Calculated properties

CoSi2 (Fm-3m) by RPBE on rescaled r2SCAN geometries -> formation energy -0.42 eV per atom; vs experiment: formation enthalpy = -102.9 kJ/mol
adsorbed SiCl<sub>2</sub>OH on Si-terminated Mo<sub>3</sub>Si(110) carrying 11.8 pre-adsorbed O per nm², in-plane cell area 1.35 nm² by r2SCAN+rVV10//rev-vdW-DF2 (remark: the same calculation in rev-vdW-DF2 missed its lab check on clean surfaces; the surface itself rearranges; the layer rearranges into a lower form than its reference) -> formation energy (against H2O(g), SiH4(g), HCl(g) and H2(g)) -3.22 eV, change in adsorption energy from the clean surface (positive if weaker) 0.57 eV
an O vacancy with added 2 H near the interface of orthorhombic Hf0.5Zr0.5O2(100) on amorphous SiO2, 5.7 Å into the amorphous SiO2 from interface 1 by TASK (remark: one site in one model; one charge is only metastable; includes a wider rearrangement of the stack; the same calculation in HSE06 missed its lab check) -> transition level above valence band of orthorhombic Hf0.5Zr0.5O2 (+2/+1) 5.45 eV
gaseous Zn(OH)(iPr-amd), name: (N,N'-diisopropylacetamidinato)(hydroxo)zinc by G0W0@ωB97X-D3(BJ)//ωB97X-D3(BJ) (remark: not checked against measurements) -> binding energy of occupied level 8 (counted from the highest, with levels of like energy grouped) 12.6 eV, binding energy of occupied level 9 (counted from the highest, with levels of like energy grouped) 13.0 eV, binding energy of occupied level 10 (counted from the highest, with levels of like energy grouped) 13.7 eV, binding energy of occupied level 11 (counted from the highest, with levels of like energy grouped) 13.8 eV, binding energy of occupied level 12 (counted from the highest, with levels of like energy grouped) 14.1 eV, binding energy of occupied level 13 (counted from the highest, with levels of like energy grouped) 14.3 eV
amorphous Na2Si2O5, reaction Na-O + NH3 → Na-NH2 + H-O of one molecule with one Na-O bond, at one 2.27 Å bond picked for a low transition state, with the attacked Na bonded to 4 O, and the leaving O to 1 Si and 3 Na at angles of 88°, 120° and 139° to the bond by rev-vdW-DF2 on r2SCAN+rVV10 geometries (remark: barely checked against measurements; a learned potential made the glass; other bonds change too; probably about 0.2 eV too low, to judge by coupled cluster on molecules; the search is unsure in glasses with a metal; includes a lasting rearrangement of the glass; a higher saddle may lie on the way) -> transition-state energy (relative to the free gas and the empty glass) 0.56 eV
the gas-phase protolysis Ta(CH3)3(OH)Cl + H2O → Ta(CH3)3(OH)2 + HCl by transition-state theory with Eckart tunneling on PW6B95-D3(BJ)//ωB97X-D3(BJ) (remark: the same calculation in ωB97M-V missed its lab check on rates) -> log10 of the rate constant in cm³ molecule⁻¹ s⁻¹ (100 °C, high-pressure limit) -18.5, log10 of the rate constant in cm³ molecule⁻¹ s⁻¹ (200 °C, high-pressure limit) -17.4, log10 of the rate constant in cm³ molecule⁻¹ s⁻¹ (300 °C, high-pressure limit) -16.6, log10 of the rate constant in cm³ molecule⁻¹ s⁻¹ (400 °C, high-pressure limit) -16.0
Al (Fm-3m, #225), random distribution of I on the Al sublattice, N<sub>defects</sub>/N<sub>sites</sub> = 2.9/100 by r2SCAN on PBEsol geometries (remark: many defects may have changed form on relaxing; a cell changed shape, which a film might not allow) -> density of states at the Fermi level 0.40 states/(eV atom)
(Ca, W)-codoped t-HfO<sub>2</sub> (P42/nmc) with dopants on 6.25% and 6.25% of cation sites, respectively, σ = 0, single SQS configuration, Hf<sub>28</sub>Ca<sub>2</sub>W<sub>2</sub>O<sub>64</sub> by PBEsol (remark: the same calculation in r2SCAN+rVV10 missed its lab check; the tetragonal cell is distorted, and is tetragonal only on average) -> energy relative to the polar Pca21 phase 23.7 meV per formula unit
α-quartz SiO<sub>2</sub>(0001) with 9.7 geminal silanols per nm² and an OH-for-F exchange density of 6.3 nm⁻², one impact of a neutral 25 eV Ar atom, at normal incidence, lateral offsets 0.42 Å from F at the top and 1.70 Å from H 0.1 Å down from the top, surface at 0 K by PBEsol on r2SCAN geometries (remark: not checked against measurements; one trajectory, not a mean) -> lasting energy change (of the relaxed slab and whatever left it, at rest, over the untouched slab and the free projectile) 3.64 eV
transition state of the gas-phase protolysis Mo((CH3)3CN)2Cl2 + HCOOH → Mo((CH3)3CN)2(HCOO)Cl + HCl, singlet PES by ωB97X-D3(BJ) -> Mo-Cl distance (breaking bond) 3.16 Å, Mo-Cl Mayer bond order (breaking bond) 0.28, H-O distance (breaking bond) 1.51 Å, H-O Mayer bond order (breaking bond) 0.18, Mo-O distance (forming bond) 2.01 Å, Mo-O Mayer bond order (forming bond) 0.47
thermal ALD of Cu on Cu(111) from [Cu(Me-amd)]2, then O2, then H2, doses: 10 Pa for 2 s then 100 Pa for 10 s then 100 Pa for 10 s, with 5 s purges, Me-amd: N,N'-dimethylacetamidinate by a mean-field microkinetic model on r2SCAN+rVV10//rev-vdW-DF2 (worse than guessing on published processes) (remark: this model missed its lab check; the precursor already loosens a ligand as it lands; the model has no sink for the precursor's carbon, so any that stays limits growth; saturation is unsure, as dense layers rebuild the surface; unlimited, CVD-like growth from an endless supply of gas, with solid C favoured) -> net Cu growth per cycle (200 °C) 130 atoms/nm², net Cu growth per cycle (400 °C) 240000 atoms/nm²
NH<sub>2</sub>/OH/NH-terminated a-Si<sub>2</sub>N<sub>2</sub>O (1.7, 3.4 and 3.4 groups/nm², respectively), etch step (*NH)2(*O)Si(OH) + HCl(g) → (*NH)2SiCl(OH) + *OH (HCl breaking the Si-O back bond), 1.18 nm² slab cell, reaction at the Si with starting bonds of 1.62 and 1.66 Å to O and 1.70 and 1.73 Å to N, of which the 1.66 Å one is cleaved by transition-state theory on rev-vdW-DF2//r2SCAN+rVV10 (remark: r2SCAN+rVV10 missed its lab check on barriers; a higher saddle may lie on the way; its edge-sharing tetrahedra may be unusually reactive; one patch of a glass that a learned potential made; one site of one small amorphous model; the saddle covers only a later part of the step; the surface is metastable, as it has a lower form) -> log10 of the rate of crossing the barrier in s⁻¹ (from the gas at 1 Torr, per free site, 250 °C) -7.5, log10 of the rate of crossing the barrier in s⁻¹ (from the gas at 1 Torr, per free site, 600 °C) -3.3
a-In-Zn-O (cation ratio In:Zn = 1:2), In atom (bonded to 6 O; 3.31 Å from the defect) at interstitial H (charge -1; as a hydroxyl; nearest metals Zn at 2.2 Å, In at 2.5 Å, Zn at 2.5 Å, Zn at 2.6 Å and Zn at 2.7 Å) by r2SCAN (remark: such values missed their lab check, which had only other elements; a learned potential made the glass; it may ionize in a larger cell; metals trap two of the electrons, and in HSE06 such forms are almost never as stable as charge +1; includes a lasting rearrangement of the glass) -> quadrupole coupling C_Q of ¹¹⁵In -98 MHz, field-gradient asymmetry η 0.77
amorphous oxide with a metal composition of In:Ga:Zn = 2:1:2, O atom (bonded to 1 In and 2 Ga; 3.69 Å from the defect) at interstitial H (charge +1; as a hydroxyl; nearest metals In at 2.6 Å, In at 2.7 Å, Ga at 2.7 Å, In at 2.8 Å and In at 3.0 Å) by LAK on r2SCAN geometries (remark: such values missed their lab check; a learned potential made the glass) -> quadrupole coupling C_Q of ¹⁷O 4.98 MHz
GeSe<sub>2</sub> with an amorphous structure, one HCl molecule by transition-state theory on r2SCAN+rVV10 (remark: not checked against measurements; a learned potential made the glass; may hold only below about 10^4 Pa; uncertain by an order of magnitude or more; a real film may be far more permeable; in some cells the gas only turns or shifts at the saddle, or the barrier is only a lower bound for its path, or a lower path may be missing, or the top is approximate, as no saddle converged, or one of the path's saddles is unconfirmed, so the barrier may be too low) -> log10 of the permeability in mol/(m s Pa) (dilute gas, 25 °C, median over 5 cells) -24.2
rock-salt PbSe (Fm-3m, #225), Pb-site Zn by HSE06 -> distance from the Zn atom to its nearest neighbour, Se (charge 0) 2.53 Å, displacement of the Zn atom from the lattice site (charge 0) 0.65 Å
fluorinated monoclinic ZrO<sub>2</sub>(-111) surface at a F coverage of 18.0 nm⁻², reaction Zr* + F* + Si(CH3)3(OCH3)(g) → Zr(OCH3)* + SiF(CH3)3(g) at a top Zr atom (originally bonded to 6 F; already out on the surface, 6.4 Å from its lattice site), rebuilt surface, 1.33 nm² simulation cell by ωB97M-V//r2SCAN+rVV10 (remark: not checked against measurements; includes a rearrangement of the surface; the surface has many rebuilt forms, and lower ones may exist; the surface is metastable, as it has a lower form) -> reaction energy of the ligand's uptake -0.50 eV
Al<sub>2</sub>O<sub>3</sub> film on the Ga-terminated GaSb(001) substrate, O atom (bonded to 3 Al at 1.72 to 1.87 Å; 1.8 Å into the amorphous Al2O3 from the interface) in a stack by HSE06 (remark: one small model of the interface) -> intrinsic-atomic-orbital (IAO) charge of O (ground state) -0.91 e
a-Ga-Zn-O (cation ratio Ga:Zn = 2:1), O atom (bonded to 3 Ga and 1 Zn; 3.63 Å from the defect) at interstitial H (charge +1; as a hydroxyl; nearest metals Ga at 2.4 Å, Zn at 2.5 Å, Ga at 2.5 Å, Ga at 2.6 Å and Zn at 3.3 Å) by LAK on r2SCAN geometries (remark: such values missed their lab check; a learned potential made the glass) -> quadrupole coupling C_Q of ¹⁷O -2.49 MHz
Ti2AlN (P63/mmc), Mn migration by the interstitial mechanism by r2SCAN -> magnetic moment of Mn (in the lowest state) 2.71 μB, relaxation volume (in the lowest state) 11.2 Å³, shortest Mn-Al distance (in the lowest state) 2.25 Å, shortest Mn-Ti distance (in the lowest state) 2.56 Å
amorphous In-Ga-Zn oxide (In:Ga:Zn = 2:3:1), O atom (bonded to 3 In and 1 Zn; 3.35 Å from the defect) at an O vacancy (charge 0; the missing O was bonded to 2 In, 1 Ga and 1 Zn; nearest metals Zn at 1.4 Å, In at 1.8 Å, In at 2.3 Å, Ga at 2.7 Å and Ga at 3.8 Å) by r2SCAN (remark: not checked against measurements; a learned potential made the glass; with the core hole its sign may differ) -> initial-state O 1s binding-energy shift (relative to its element's mean in the defect-free film) 0.26 eV, initial-state O 1s binding-energy shift (relative to the same atom without the defect) -0.08 eV
beta-Si<sub>3</sub>N<sub>4</sub>, C–Al defect pair (C<sub>Si</sub>–Al<sub>Si</sub>), net spin moment: 1 μB for charge 0, 0 μB for charge -1, metastable defect configuration for charge -1 by DD-r2SCAN (remark: such values missed their lab check) -> relaxation energy (charge 0, from the geometry of charge -1) 0.95 eV, Huang Rhys factor (charge 0, from the geometry of charge -1) 13, effective phonon energy (charge 0, along the 0/-1 configuration coordinate) 64 meV, relaxation energy (charge -1, from the geometry of charge 0) 1.02 eV, Huang Rhys factor (charge -1, from the geometry of charge 0) 13, effective phonon energy (charge -1, along the 0/-1 configuration coordinate) 70 meV
amorphous In-Ga-Zn oxide (In:Ga:Zn = 3:2:1), O atom (bonded to 1 In and 2 Ga; 2.74 Å from the defect) at an O vacancy (charge 0; the missing O was bonded to 2 In and 2 Ga; nearest metals Ga at 1.7 Å, Ga at 1.8 Å, In at 2.0 Å, In at 2.4 Å and In at 3.5 Å) by r2SCAN (remark: not checked against measurements; a learned potential made the glass; includes a lasting rearrangement of the glass; with the core hole its sign may differ) -> initial-state O 1s binding-energy shift (relative to its element's mean in the defect-free film) -0.01 eV, initial-state O 1s binding-energy shift (relative to the same atom without the defect) 0.04 eV
corundum (Al<sub>2</sub>O<sub>3</sub>), F–Ca defect pair (F<sub>O</sub>–Ca<sub>Al</sub>), charge +2, spin 1, about C1 symmetry, nucleus: Al with 6 O at 1.80 to 2.15 Å, 2.15 Å from the atom with the most spin by HSE06 (remark: the isotropic part lacks core polarization) -> isotropic ²⁷Al hyperfine coupling a -12.3 MHz, axial ²⁷Al hyperfine coupling b (A∥ = a + 2b) 0.28 MHz
CF adsorbed on Si(111)-(1×1)-H with monolayer H termination of the top Si atoms, coverage 0.87 per nm², reacted: CHF (with H from the surface, on Si) by r2SCAN+rVV10 -> net Bader charge on the adsorbate's original atoms -0.84 e, vacuum level shift on adsorption 0.04 eV, magnitude of the adsorbate's Hirshfeld spin moment 0.75 μB
a free-standing (001) film of 6 cation layers cut from antipolar orthorhombic (Pbca) ZrO2, indexed on a 10.1 × 5.3 × 5.1 Å cell, bare, doped with 2 Gd for Zr and 1 O vacancy per 53 Å² cell, dopants in the middle layers by LDA on r2SCAN+rVV10 geometries (remark: not checked against measurements; the doped film is only metastable; includes a rearrangement of a face) -> solution energy (taking up bixbyite Gd2O3 and giving off monoclinic ZrO2) 0.263 eV per Gd, magnitude of the change on doping in the vacuum-level step 0.39 eV
HCHO* → CH<sub>2</sub>* + O* on Ru(0001) with 0.6 p-cymene molecules per nm² preadsorbed, 1.59 nm² cell, cymene: p-cymene by rev-vdW-DF2 (remark: not checked against measurements) -> reaction energy (each species adsorbed separately) -1.11 eV
wurtzite AlN, Al-site P, net spin moment: 1 μB for charge +1, 0 μB for charge 0, metastable defect configuration for charge 0 by HSE06 (remark: one charge is never the lowest (negative U)) -> transition level above valence band (+1/0) 3.51 eV, transition level below conduction band (+1/0) 2.08 eV
a shorted capacitor of polar (Pca21) Hf0.5Zr0.5O2 (001) between Ta-ended TaN(111) electrodes, 8 cation planes thick, ordered alloy, rock-salt TaN strained to fit the film, abrupt single-domain model, polarization counted from cubic fluorite, with 1/2 H added for each outermost cation at its top interface, polarized away from the top interface by r2SCAN+rVV10 (remark: not checked against measurements) -> out-of-plane polarization in the film's middle as a share of the bulk's 114 %
Bi diffusion in the Rh bulk by RPBE (remark: the same calculation in r2SCAN missed its lab check) -> energy of the substitutional Bi above the most stable state of Bi there 0.00 eV, energy of the pair of substitutional Bi and a vacancy on Rh sites above the most stable state of Bi there 1.12 eV
(Ca, Zr) co-substituted perovskite SrTiO<sub>3</sub> (1 Ca on Sr sites and 1 Zr on Ti sites per 8 formula units), single stress-free SQS, space group P1, pseudocubic axes a ≤ b ≤ c, single-domain response at 0 K and constant strain by LDA (remark: the same calculation in r2SCAN+rVV10 missed its lab check; the perovskite cell's tilts and polarity may come from its cation order; a very soft mode makes the permittivity uncertain along one axis; the cell is polar, so this may be a frozen ferroelectric's response; omits the quantum motion that keeps real SrTiO3 non-polar) -> mean static permittivity 172, static permittivity along a 139, static permittivity along b 289, static permittivity along c 89.2
Cl transfer from adsorbed Al(CH<sub>3</sub>CH(CH<sub>2</sub>)CH<sub>3</sub>)2Cl to the Al-terminated Ni<sub>2</sub>Al<sub>3</sub>(10-11) surface to leave adsorbed Al(CH<sub>3</sub>CH(CH<sub>2</sub>)CH<sub>3</sub>)2 by r2SCAN+rVV10//rev-vdW-DF2 (remark: this method puts whole depositions too far uphill) -> reaction energy (each species adsorbed separately) -0.28 eV